Calculated properties

| crystal | system | theory | remark | result |
|---|---|---|---|---|
| reaction hfac* → CHC(CF3)O* + CF3CO* on Rh(100) | hfac: hexafluoroacetylacetonate | optB88-vdW//rev-vdW-DF2 | the same calculation in rev-vdW-DF2 missed its lab check | activation energy from the adsorbed reactant 0.64 eV |
| AlHBr2(ads) → AlBr2(ads) + H(ads) on Al-terminated D023-ZrAl3(110) | - | r2SCAN+rVV10//rev-vdW-DF2 | the same calculation in rev-vdW-DF2 missed its lab check | activation energy from the adsorbed reactant 0.38 eV; apparent activation energy relative to the gas-phase reactant -2.14 eV |
| surface reaction Si2Cl6* → SiCl2SiCl3* + Cl* on the silicon-terminated (111) face of C54-phase TiSi2 at an initial CH3 coverage of 8.8 per nm² | 1.36 nm² cell | optB88-vdW//rev-vdW-DF2 | the same calculation in rev-vdW-DF2 missed its lab check on clean surfaces' barriers; the surface itself rearranges; may include a further rebuilding of the surface; the barrier may be too low, as DFT didn't follow the whole path | activation energy from the adsorbed reactant 1.48 eV; apparent activation energy relative to the gas-phase reactant 0.86 eV |
| N2H4* decomposition to NH2NH* and H* on the (321) face of molybdenum carrying 1.8 acetylacetonate groups per square nanometer | 1.67 nm² cell, acac: acetylacetonate | rev-vdW-DF2 | this method missed its lab check on clean surfaces' barriers; the layer has a lower arrangement that the search missed | activation energy from the adsorbed reactant 0.51 eV; reverse activation barrier from the separately adsorbed products 1.78 eV |
| acac dissociation from adsorbed Ir(acac)(CO)2 into Ir(CO)2* + acac* on O-precovered Ir(111) (7.4 O/nm²) | 1.61 nm² cell, acac: acetylacetonate | rev-vdW-DF2 | this method missed its lab check on clean surfaces' barriers; the barrier may be far too high, as the path may not begin at the reactant's lowest pose; DFT didn't follow the whole path | activation energy from the adsorbed reactant 1.59 eV; apparent activation energy relative to the gas-phase reactant -0.26 eV; change in apparent activation energy relative to the clean surface, both measured from the gas phase 1.57 eV |
| surface reaction cyclo[CH(O)CH2CH2CHCHCH2CH2CH](ads) → cod(ads) + O(ads) on Pt(111) | cod: 1,5-cyclooctadiene | r2SCAN+rVV10//rev-vdW-DF2 | the same calculation in rev-vdW-DF2 missed its lab check | activation energy from the adsorbed reactant 1.00 eV |
| CH3N* → CH2N* + H* on the Al-terminated NiAl(100) surface | - | RPBE//rev-vdW-DF2 | - | activation energy from the adsorbed reactant 0.45 eV |
| acac(ads) → CH3C(O)CC(CH3)O(ads) + H(ads) on CoSi2(110) with mixed Co/Si termination | acac: acetylacetonate | r2SCAN+rVV10//rev-vdW-DF2 | the same calculation in rev-vdW-DF2 missed its lab check | activation energy from the adsorbed reactant 0.70 eV |
| the reaction CH3CH(CH3)OH* → CH3CH(CH2)OH* + H* on Ru(0001) precovered with 4.9 C2H5 per nm² | 1.02 nm² cell | r2SCAN+rVV10//rev-vdW-DF2 | the same calculation in rev-vdW-DF2 missed its lab check on clean surfaces' barriers; the layer has a lower arrangement that the search missed; the search may have missed a lower arrangement of the layer | activation energy from the adsorbed reactant 0.86 eV; change in apparent activation energy relative to the clean surface, both measured from the gas phase 0.61 eV |
| the reaction SiBr3CH3* → SiBr2CH3* + Br* on Si-terminated ZrSi2(021) (axes c < a < b) | - | rev-vdW-DF2 | this method missed its lab check; the saddle is mainly another motion than the bond's breaking | activation energy from the adsorbed reactant 0.17 eV; apparent activation energy relative to the gas-phase reactant -0.34 eV |
| surface reaction SiCl2(ads) → SiCl(ads) + Cl(ads) on Co/Si-terminated CoSi(100) initially covered with 10.2 O adatoms per nm² | 1.17 nm² cell | RPBE//rev-vdW-DF2 | the surface itself rearranges; the layer rearranges into a lower form than its reference; the saddle has no imaginary mode on a rigid slab; counts from the reactant's rearranged layer; may include a further rebuilding of the surface; the top lies below the separated reactants or products | activation energy from the adsorbed reactant -0.01 eV |
| Hf(NH)Br3(a) → Hf(NH)Br2(a) + Br(a) on HfN(100)-Hf/N | - | rev-vdW-DF2 | this method missed its lab check | activation energy from the adsorbed reactant 0.71 eV |